compound & symmetry & functional & remark & result \\
\hline
PbGe$_{7}$ & P3m1 & PET-OMat-S (machine-learned potential) & - & elastic stiffness constant C$_{44}$ 24.59 GPa \\
Ir$_{2}$PtNiSi$_{4}$ & Pm & DFT (PBE) & doubtful: it includes the strain energy of another functional's geometry & E$_{form}$ -0.63 eV/atom \\